DFT results

We ran r²SCAN ΔSCF on r²SCAN+rVV10 geometries on a C atom (bonded to H and 2 C; one of 3 alike) of intact adsorbed pyridine on bare α-Al2O3 (0001) substrate (surface concentration Γ = 0.73 nm⁻²) (remark: less sure, as electrons probably drifted into a level that the hole pulls down) and found that its core-level C 1s binding energy (from the vacuum level of the adsorbate-free surface, calibrated to one measured line) is 291.35 eV.
When a C atom (bonded to 2 C, and to 3 Ru of the surface; one of 2 alike) of intact adsorbed 3-hexyne on adsorbate-free Ru (0001) facet (surface concentration Γ = 0.99 nm⁻²) is calculated with r²SCAN ΔSCF on r²SCAN+rVV10 geometries (remark: its lab check passed, but had no case like this), the core-level C 1s binding energy (from the Fermi level, calibrated to one measured line) is 284.01 eV.
We ran r²SCAN ΔSCF on r²SCAN+rVV10 geometries on a C atom (bonded to 3 H and Al; C-Al 1.96 Å) of intact adsorbed AlMe2Cl on α-cristobalite SiO2(101) with 4.9 single silanols per nm² (coverage 0.61 per nm²) (remark: its lab check passed, but had no case like this) and found that its core-level C 1s binding energy (from the vacuum level of the adsorbate-free surface, calibrated to one measured line) is 289.00 eV.
We ran r²SCAN ΔSCF on r²SCAN+rVV10 geometries on a C atom (bonded to H, 2 C and Ru; one of 5 alike) of intact adsorbed RuCpEt(CO)2 on adsorbate-free Mo (110) facet (surface concentration Γ = 0.89 nm⁻²) (remark: its lab check passed, but had no case like this) and found that its core-level C 1s binding energy (from the Fermi level, calibrated to one measured line) is 284.78 eV.
When a C atom (in C5H16NSi, which has no bond to the surface; bonded to 3 H and Si; C-Si 1.85 Å; one of 2 alike) of reacted SiMe3(NMe2) (turned into C5H16NSi (with H from the slab, with no bond to the surface)) on hydroxylated anatase TiO2(001), with 4.7 terminal OH per nm² (coverage 0.78 per nm²) is calculated with r²SCAN ΔSCF on r²SCAN+rVV10 geometries (remark: its lab check passed, but had no case like this; the real surface's full reconstruction is left out; other products may be lower), the core-level C 1s binding energy (from the vacuum level of the adsorbate-free surface, calibrated to one measured line) is 290.32 eV.
We ran r²SCAN ΔSCF on r²SCAN+rVV10 geometries on a C atom (bonded to H, 2 C and Mg; one of 7 alike) of intact adsorbed MgCp2 on Si(100)-(2×1) with every dimer capped by one NH2 and one H, the NH2 groups aligned on one side of the row (surface concentration Γ = 0.85 nm⁻²) (remark: its lab check passed, but had no case like this; partly dissociated, with a bond stretched by over 18%) and found that its core-level C 1s binding energy (from the vacuum level of the adsorbate-free surface, calibrated to one measured line) is 287.62 eV.
We ran r²SCAN ΔSCF on r²SCAN+rVV10 geometries on a C atom (in CH3; bonded to 3 H, and to 2 Ir of the surface) of reacted BMe3 (split into C2H6B (on Ir) and CH3 (on Ir)) on adsorbate-free Ir (111) facet (surface concentration Γ = 0.98 nm⁻²) (remark: its lab check passed, but had no case like this; other products may be lower) and found that its core-level C 1s binding energy (from the Fermi level, calibrated to one measured line) is 283.99 eV.
We ran r²SCAN ΔSCF on r²SCAN+rVV10 geometries on a C atom (bonded to H, O and 2 C) of intact adsorbed iPrOH on pristine monoclinic HfO2(-111) (surface concentration Γ = 0.76 nm⁻²) (remark: its lab check passed, but had no case like this) and found that its core-level C 1s binding energy (from the vacuum level of the adsorbate-free surface, calibrated to one measured line) is 291.91 eV.